Computed values

- BaPb₃O₄ [Cmmm]: HSE12 calculated minimum direct energy gap 1.095 eV
- Ag₅PdAl [P1], pressure: 16 GPa: r²SCAN longest Pd bond length in the first coordination shell 2.875 angstrom, (V − V0)/V0 -9.823 %
- Ni₁₂In₃Sn [P4/mmm]: LDA net spin moment 0.12 Bohr magnetons per atom
- Al₂NiCu₂ [I4/mmm]: r²SCAN DOS within ~0.2 eV of EF 0.289 states/eV per atom